a free-standing (110) film of 4 cation layers cut from monoclinic (P21/c) ZrO2 (bare) was studied in r²SCAN+rVV10 (remark: not checked against measurements), where its surface excess stress parallel to the cell edge of length 5.29 Å (positive values indicate tension) equals -2.35 N/m, its in-plane surface stress normal to the 5.29 Å lattice vector (positive = tensile) equals 2.20 N/m and its abs. shear surface stress (along the 5.29 Å cell axis) equals 0.18 N/m.